Computed values

copper disulfide (Pnnm), +1% uniaxial strain along [100] by PBE => largest S–ligand distance in the first coordination shell 2.036 Å, mean transverse normal strain -0.354 %